Computed values

Q: What does SCAN give for LuAuGe (#186) ([0001] axis strained uniaxially by +1%) (remark: doubtful)?
A: The average DOS within approximately ±0.2 eV of the Fermi level is 0.119 states/eV per atom.

Q: What does MACE-MPA-0+D3(BJ) (machine-learned potential) give for Li2TaPO6 (#148)?
A: The atomic volume is 9 Å³/atom.

Task: estimate the hybrid DFT (HSE06) result for 33R-silicon carbide ([0001] axis strained uniaxially by -0.8%).
Answer: theoretical E_gap 2.8 eV
Experiment gives unstrained SiC (33R, R3m) a band gap of 3.0 eV.

Task: estimate the PET-OMAD-S (machine-learned potential) result for V2TaTiC4 (#13) (ε_biax = +1.5% in the (100) plane).
Answer: atomic volume 10 Å³/atom

Q: What does r²SCAN+D3(BJ) give for HfZr3S8 (P-4m2)?
A: The direction-averaged hole mass mh (harmonic mean) is 0.419 m₀.

Task: estimate the rigid-ion Morse (force field) result for SrFe2ZrO6 (#44).
Answer: min. optical phonon freq. at Γ (imag. as negative) -165.4 cm⁻¹

Task: estimate the MACE-MPA-0 (machine-learned potential) result for HfSn2SiO8 (#65) (ε_biax = +1.5% in the (001) plane).
Answer: atomic volume 12 Å³/atom

Q: What does DFT (PBEsol) give for GeSiN2O (#8) (ε_biax = -1% in the (001) plane) (remark: doubtful)?
A: The direction-averaged hole mass mh (harmonic mean) is 3.123 m₀.